DFT results

| Crystal | Space group | Case | Theory | Remark | E_surf [J/m2] |
|---|---|---|---|---|---|
| double perovskite Ba2MgWO6 | Fm-3m | (111) surface | r²SCAN | - | 1.2 |
| BOF | P2₁/c | (100) slab | r2SCAN+D4 | - | 0.1 |
| NaCa4HO4 | I4/m | (310) surface | r2SCAN+rVV10 | - | 0.8 |
| ordered Ta₀.₅Nb₀.₅ON | P1̄ | (100) slab | r2SCAN+rVV10 | - | 1.7 |
| AuVS2 | P-6m2 | (10-11) surface | GGA-PBE | - | 1.0 |
| NaNbO2 | P63/mmc | (10-10) surface | r²SCAN | - | 1.6 |
| BaCuN | Cmcm | (110) surface | r2SCAN+rVV10 | - | 0.5 |
| Y3InN | Pm-3m | (310) surface | GGA-PBE | - | 1.4 |
| Ba₂As | P3̄m1 | (101̄2) slab | GGA-PBE | - | 0.4 |
| ReSiB2P3 | P63mc | (11-21) surface | r²SCAN | may be polar | 2.2 |
| V₆O₂N | P3̄1m | (101̄0) slab | r²SCAN | - | 2.1 |
| BiSF | R3̄m | (0001) slab | r2SCAN+rVV10 | - | 0.1 |
| ThPt₂ | I4/mmm | (001) slab | r2SCAN+rVV10 | - | 1.4 |
| LaPtPb | P6̄2m | (202̄1) slab | r2SCAN+rVV10 | - | 1.1 |
| full-Heusler ScPd₂Pb | - | (111) slab | r2SCAN+rVV10 | - | 1.5 |
| CsPaO₃ | Cmmm | (110) slab, another termination | r2SCAN+rVV10 | - | 0.8 |
| Mg₃Au | P6₃/mmc | (101̄2) slab | r²SCAN | - | 1.0 |
| RbBaPt₄ | F4̄3m | (110) slab | GGA-PBE | - | 0.8 |
| SrPt₃ | R3̄m | (101̄1) slab | r²SCAN | - | 1.4 |
| Sc₂OsZn | Fm3̄m | (111) slab, another termination | r2SCAN+rVV10 | - | 1.9 |
| LaIr2Ga2 | P4/nmm | (101) surface | GGA-PBE | - | 1.3 |
| Ti₃InN | Pm3̄m | (111) slab | GGA-PBE | - | 1.8 |
| Li₂PtSb | F4̄3m | (331) slab | r2SCAN+rVV10 | - | 0.9 |
| Th₂Ge | I4/mcm | (110) slab | GGA-PBE | - | 1.4 |
| Ba2Ir3Ag | R-3m | (0001) surface | r²SCAN | - | 0.7 |
| Ti₂ZnN MAX phase | - | (0001) slab | r²SCAN | - | 2.0 |
| BaHgO₂ | R3̄m | (112̄0) slab | r2SCAN+rVV10 | - | 0.5 |
| NaAlSi | P4/nmm | (001) slab | r2SCAN+rVV10 | - | 0.3 |
| SrNiN | P4₂/mmc | (101) slab | r²SCAN | - | 1.1 |
| Hg₅In₅As₆Se₄ | C2 | (010) slab, another termination | GGA-PBE | - | 0.6 |
| Cu₂Sn | P6₃/mmc | (0001) slab | r2SCAN+rVV10 | - | 0.2 |
| Mg2PdAg | P4/mmm | (001) surface | r2SCAN+rVV10 | - | 1.2 |